Calculated properties

Crystal	Space group	Method	Result
BaScPuO6	P-31c	r2SCAN+U	unsigned on-site spin magnetic moment (Pu, w/ SOC) 1.13 μ_B; total spin moment M_spin with spin–orbit coupling (SOC) 0.96 μB per formula unit
rhombohedral CrHfN2 (chromium hafnium nitride)	R-3m, #166	DFT-r2SCAN	unsigned on-site spin magnetic moment (Cr, w/ SOC) 2.08 μ_B; total spin moment M_spin with spin–orbit coupling (SOC) 2.07 μB per formula unit
monoclinic MnAlTe4 (manganese aluminum telluride)	P2/m, #10	r2SCAN+rVV10	unsigned on-site spin magnetic moment (Mn, w/ SOC) 3.49 μ_B
orthorhombic LiGd4AuO8 (lithium gadolinium gold oxide)	Cmmm, #65	DFT-r2SCAN	unsigned on-site spin magnetic moment (Gd, w/ SOC) 6.83 μ_B
monoclinic Cs2Li2PaTe4 (cesium lithium protactinium telluride)	C2/m, #12	r2SCAN+rVV10	unsigned on-site spin magnetic moment (Pa, w/ SOC) 0.98 μ_B
cubic Sr2MnAmO6 (strontium manganese americium oxide)	Fm-3m, #225	r2SCAN+U	unsigned on-site spin magnetic moment (Mn, w/ SOC) 2.68 μ_B; unsigned on-site spin magnetic moment (Am, w/ SOC) 4.19 μ_B
BaEuCu2Te2F2	P4mm	DFT-r2SCAN	unsigned on-site spin magnetic moment (Eu, w/ SOC) 6.74 μ_B
NaLa6FeI12	R-3	r2SCAN+rVV10	unsigned on-site spin magnetic moment (La, w/ SOC) 0.21 μ_B; unsigned on-site spin magnetic moment (Fe, w/ SOC) 1.44 μ_B